First-principles data

## Sr2IrVO6 (I4/m)
PET-OMat-S (machine-learned potential) results
elastic constant C11: 218.8 GPa
elastic constant C12: 82.09 GPa
elastic constant C13: 137.0 GPa
elastic constant C33: 258.9 GPa
elastic constant C44: -40.24 GPa

## La₂Ag₂Ge₃O₁₀ (I4/mmm)
MACE-MPA-0+D3(BJ) (machine-learned potential) results
elastic constant C11: 252.5 GPa
elastic constant C12: 101.4 GPa
elastic constant C13: 94.45 GPa
elastic constant C33: 170.5 GPa
elastic constant C44: -72.51 GPa

## BiMn₂SbO₆ (R3)
MACE-MPA-0 (machine-learned potential) results
elastic constant C11: 108.8 GPa
elastic constant C12: 135.7 GPa
elastic constant C13: 37.92 GPa
elastic constant C33: 124.1 GPa
elastic constant C44: 19.43 GPa

## PdCuAl₂ (P3̄m1)
EAM (force field) results
elastic constant C11: 79.61 GPa
elastic constant C12: 111.0 GPa
elastic constant C13: 86.48 GPa
elastic constant C33: 118.6 GPa
elastic constant C44: 31.31 GPa

## PtNiSi (F4̄3m)
DFT-LDA results
remark: doubtful: the cell is unstable against strain in DFT
elastic constant C11: 223.1 GPa
elastic constant C12: 204.1 GPa
elastic constant C44: -28.88 GPa

## 3R-copper(I) gallium oxide
AM05 results
elastic constant C11: 235.4 GPa
elastic constant C12: 79.23 GPa
elastic constant C13: 105.8 GPa
elastic constant C33: 504.2 GPa

## GeCO4 (F-43m)
DFT (PBE) results
elastic constant C11: 171.1 GPa
elastic constant C12: 143.1 GPa

## Pd2NiSi6 (I4/mmm)
PET-OMat-S (machine-learned potential) results
elastic constant C11: 159.6 GPa
elastic constant C12: 102.7 GPa
elastic constant C13: 120.3 GPa
elastic constant C33: 145.7 GPa
elastic constant C44: -3.68 GPa

## RbAgBr₂ (P3̄m1)
PET-OMat-S (machine-learned potential) results
elastic constant C11: 29.42 GPa
elastic constant C12: 18.28 GPa
elastic constant C13: 15.08 GPa
elastic constant C33: 40.69 GPa
elastic constant C44: 3.63 GPa

## beta-titanium
DFT (PBE) results
remark: doubtful: the cell is unstable against strain in DFT
elastic constant C11: 92.69 GPa
elastic constant C12: 113.1 GPa
elastic constant C44: 40.14 GPa

## Ni2MnGa (Fm-3m)
PET-OMat-S (machine-learned potential) results
elastic constant C11: 148.3 GPa
elastic constant C12: 165.4 GPa
elastic constant C44: 114.3 GPa
experimental value: C11 = 152 GPa (L2_1), C12 = 143 GPa (L2_1 austenite, single crystal, 300 K, near-stoichiometric, ultrasound), C44 = 103 GPa (L2_1 austenite, single crystal, 300 K, near-stoichiometric, ultrasound)

## AgSn₂ (Fm3̄m)
CHGNet 0.3.0 (machine-learned potential) results
elastic constant C11: 44.07 GPa
elastic constant C12: 47.61 GPa
elastic constant C44: -1.96 GPa

## Rb4HfPtBr12 (P-3m1)
SevenNet-0 (machine-learned potential) results
elastic constant C11: 19.58 GPa
elastic constant C12: 8.92 GPa
elastic constant C13: 3.91 GPa
elastic constant C33: 12.00 GPa
elastic constant C44: 0.28 GPa

## yttrium hexaboride (Pm3̄m)
PET-OMAD-S (machine-learned potential) results
elastic constant C11: 359.0 GPa
elastic constant C12: 75.96 GPa
elastic constant C44: -53.27 GPa

## Co₂Mn (I4/mcm)
PET-OMat-S (machine-learned potential) results
elastic constant C11: 187.2 GPa
elastic constant C12: 192.5 GPa
elastic constant C13: 154.8 GPa
elastic constant C33: 312.4 GPa
elastic constant C44: 66.91 GPa

## Ag₃HBr₂ (P3̄m1)
RPBE results
remark: doubtful: the cell is unstable against strain in DFT
elastic constant C11: 35.38 GPa
elastic constant C12: 42.53 GPa
elastic constant C13: 35.52 GPa
elastic constant C33: 76.48 GPa
elastic constant C44: 13.05 GPa